First-principles data

At the harmonic transition-state theory on RPBE//rev-vdW-DF2 level, SiIN(CH3)2(ads) → SiN(CH3)2(ads) + I(ads) on Si-terminated Mo5Si3(110) shows a log10 of the forward rate constant in s⁻¹ (200 °C) of 11.7, a log10 of the forward rate constant in s⁻¹ (300 °C) of 11.9, a log10 of the forward rate constant in s⁻¹ (400 °C) of 12.1 and a log10 of the backward rate constant in s⁻¹ (300 °C, per site at unit coverages) of 4.2.